[transition-state theory on ωB97M-V//r2SCAN+rVV10] α-cristobalite SiO2(101) with 4.9 NH2 per nm², reaction N-H* + Sn(NMe2)4 → N-Sn(NMe2)3* + HNMe2 (first ligand exchange), 1.63 nm² cell (remark: r2SCAN+rVV10 missed its lab check on barriers; the surface is metastable, as it has a lower form): log10 of the surface reaction rate constant in s⁻¹, starting from the adsorbed state, at 100 °C = 3.4, log10 of the surface reaction rate constant in s⁻¹, starting from the adsorbed state, at 200 °C = 5.4, log10 of the surface reaction rate constant in s⁻¹, starting from the adsorbed state, at 300 °C = 6.7, log10 of the surface reaction rate constant in s⁻¹, starting from the adsorbed state, at 400 °C = 7.6